Computed values

According to rev-vdW-DF2, dissociation of adsorbed AlH(CH₃)₂ into Al(CH₃)₂* and H* on the Al/Ni-terminated (110) surface of NiAl at a Cp precoverage of 3.7 nm⁻² (slab cell with a surface area of 1.64 nm²) (remark: the layer rearranges into a higher form than its reference, and a lower one may exist) has a length of the breaking Al-H bond in the transition state of 2.73 Å, a TS imaginary mode frequency with a frozen slab (absolute value) of 328 cm^-1, a q_ads(TS), net Bader charge of 0.11 e and a zero-point energy correction to the forward activation energy of -0.07 eV.

According to rev-vdW-DF2, the elementary step AlHCl₂* → AlCl₂* + H* on the Al/Cu-terminated θ-CuAl₂(101) surface has a length of the breaking Al-H bond in the transition state of 2.58 Å, a TS imaginary mode frequency with a frozen slab (absolute value) of 206 cm^-1, a q_ads(TS), net Bader charge of -0.29 e and a zero-point energy correction to the forward activation energy of -0.06 eV.